First-principles data

monoclinic β polymorph of Ga2O3 (C2/m) with Ga-site Ti doping (site fraction 8.33%, dopant density 3.2×10²¹/cm³), periodically repeated neutral dopants, site with 6 O neighbors, r2SCAN lattice constants of the pristine host, no SOC by LAK on r2SCAN geometries (remark: not checked against measurements) -> average majority-spin Ti d-level energy in the conduction band above the valence-band edge 4.85 eV, bottom of the majority-spin Ti d level in the conduction band, above the valence band edge 4.57 eV, maximum energy of the majority-spin Ti d-like conduction-band resonance above E_VBM 5.16 eV, occupancy of the majority-spin Ti d-like state in the CB 0.0 %, localization on Ti of the majority-spin Ti d level in the CB 83 %